Calculated properties

formula, symmetry, theory, remark, energy of mixing from PdTe and PdS in the P63/mmc structure [meV/atom]
Pd3TeS2, #155, MS-PBEl, doubtful: it includes the strain energy of another functional's geometry, 36.28